First-principles data

| Formula | Space group | System | Theory | Result |
|---|---|---|---|---|
| VFeRuAl | P4/nmm, #129 | - | HSE06 | calculated band gap 0.44 eV |
| Mg2Si2As3P | C2, #5 | - | evGW0 | calculated band gap 2.20 eV |
| orthorhombic Cs2MoO4 | - | - | r²SCAN, an upper bound | stabilisation energy of the polar phase relative to the non-polar reference 0.0 meV/atom; energy barrier for polarization reversal 0.0 meV/atom |
| Hf2BO | Fd-3m, #227 | (111) facet | r²SCAN | surface energy 2.02 J/m2 |